face-centered cubic Co, treated as non-magnetic; DFT-LDA (remark: doubtful: it includes the strain energy of another functional's geometry); relative energy (reference: run with ferromagnetic initial moments): 9.71 meV per Co atom
tetragonal Nb4N3, biaxial ε∥ = -3.6%, (001) plane; DFT (PBEsol); electronic density of states near the Fermi level (within about 0.2 eV): 0.388 states/eV per atom; strain-induced change in total energy: 79.11 meV per atom; mean in-plane stress (negative in compression): -32.72 GPa
tetragonal GaAl4P5 (I-4m2), biaxial ε∥ = -1%, (001) plane; LAK; computed bandgap: 2.29 eV
tetragonal VSbO3 (P4mm); rev-vdW-DF2 (remark: not the ground state); electronic density of states near the Fermi level (within about 0.4 eV): 0.548 states/eV per atom; largest atomic spin magnetic moment: 1.224 Bohr magnetons
Al3PAs2 (Imm2), -1% uniaxial strain along [010]; GFN1-xTB (tight binding); strain-induced change in total energy: 0.603 meV per atom; uniaxial stress (tension positive): -0.908 GPa
CaF2-type NiSi2, biaxial ε∥ = +1%, (110) plane; GFN1-xTB (tight binding); strain-induced change in total energy: 0.779 meV per atom; mean in-plane stress (negative in compression): 0.745 GPa
D022 NbAl3 (I4/mmm), at 3 GPa; DFT (PBE) (remark: doubtful); product of resistivity and electron mean free path along the c direction: 64.65 10⁻¹⁶ Ω m²
rhombohedral AgBiSe2 (R-3m), biaxial ε∥ = +1.2%, (11-20) plane; DFT (PBE); strain-induced change in total energy: 1.712 meV per atom; mean in-plane stress (negative in compression): 0.906 GPa